HSE predicts that a Mn-for-Sc substitution in Al7 N8 Sc1 (space group #8) (atomically ordered alloy) has a nearest-neighbour Mn–N distance, charge state +2 of 1.79 Å, a displacement of Mn from the lattice site in charge state +2 of 0.04 Å, a nearest-neighbour Mn–N distance, charge state +1 of 1.86 Å, a displacement of Mn from the lattice site in charge state +1 of 0.02 Å, a nearest-neighbour Mn–N distance, charge state 0 of 1.91 Å and a displacement of Mn from the lattice site in charge state 0 of 0.04 Å.